Calculated properties

1. perovskite-type GdScO3, (001) thin film, +3% in-plane biaxial strain, Cc symmetry: r2SCAN+rVV10 (remark: not checked against measurements) average Gd bond length 2.331 Å, d_min of Gd bonds 2.263 Å, effective CN of Gd atoms 5.8, maximum atomic displacement of Gd relative to its ideal position 0.61 Å, average Sc bond length 2.116 Å, d_min of Sc bonds 2.056 Å